Computed values

| formula | symmetry | functional | elastic constant C44 [GPa] | Poisson's ratio (Hill average) |
|---|---|---|---|---|
| Ni3Al5 | P4/mmm | MACE-MPA-0 (machine-learned potential) | 57.38 | 0.344 |